| compound | symmetry | system | method | remark | result |
|---|---|---|---|---|---|
| montroydite (HgO) | Pnma | -2% biaxial strain in the (001) plane | PBEsol+D3(BJ) | doubtful: it relaxed to a cell whose proportions differ from the given one's by over 8% | minimum optical phonon frequency ω_min at the Γ point (imaginary modes negative) 38.01 cm^-1 |
| FrRb2TaO4 | I-42m, tetragonal | -1% (001) biaxial strain | DFT-r2SCAN | - | atomic volume 23.8 Å³ per atom |
| PtMnTe4 | P2/m | - | DFT (LDA) | not the ground state; doubtful | ΔH_f -0.24 eV atom⁻¹ |
| BaPdO3 | P63mc | - | DFT-PBEsol | - | K_0 69 GPa |
| AuNiP | P4/nmm, tetragonal | - | vdW-DF3-opt1 | - | atomic volume 14.3 Å³ per atom |
| BeZnSe2 | P3m1, trigonal | ε = -4.5% along [0001], all other strain components zero | DFT-HSE06 | - | computed E_g (direct) 3.714 eV |
| CsLiZnF6 | P312, trigonal | shear strain of +4.5% between the [11-20] and [1-100] directions | PET-OMat-S (machine-learned potential) | without LO-TO splitting | highest Γ-point phonon frequency 443 cm^-1 |
| Pb3SnO6 | R-3, rhombohedral | - | DFT-HSE06 | - | minimum optical phonon frequency ω_min at the Γ point (imaginary modes negative) 63.34 cm^-1 |
| MgSn4Se5 | R-3m, rhombohedral | +1% (0001) biaxial strain | DFT-r2SCAN | - | atomic volume 26.3 Å³ per atom |
| Ga3AlN2Sb2 | Pmm2 | - | DFT-PBEsol | - | minimum optical phonon frequency ω_min at the Γ point (imaginary modes negative) 38.14 cm^-1 |
| Mo3W2Al | P4/mmm, tetragonal | - | DFT-HSE06 | - | atomic volume 15.4 Å³ per atom |
| ZnLuNO | Pmma | - | SevenNet-l3i5 (machine-learned potential) | - | minimum optical phonon frequency ω_min at the Γ point (imaginary modes negative) -35.50 cm^-1 |
| LuSbI6 | C2, monoclinic | +2% (001) biaxial strain, out-of-plane dimension fixed | r²SCAN+D3(BJ) | - | minimum optical phonon frequency ω_min at the Γ point (imaginary modes negative) 32.13 cm^-1 |
| Hf2Nb2C3N | Pmmm | - | PET-OMAD-S (machine-learned potential) | - | G_VRH 161.1 GPa; isotropic Young's modulus in the Voigt–Reuss–Hill (VRH) scheme 399.3 GPa; Hill-averaged Poisson ratio 0.239; isotropic aggregate V_P 6.619 km/s; shear sound speed (polycrystalline) 3.874 km/s; Debye temperature from elastic wave velocities 567.2 K |
| Sc2AlN3 | I4/mmm, tetragonal | uniaxial [001] strain of +2.25% | PBE0-1/3 | - | computed E_g (direct) 2.892 eV |
| Sc3GaInN5 | Imm2, orthorhombic | - | DFT-PBEsol | - | hole conductivity effective mass (directional harmonic mean) 0.510 m_e; frequency of the highest optical mode at Γ in the computed cell 638.0 cm^-1 |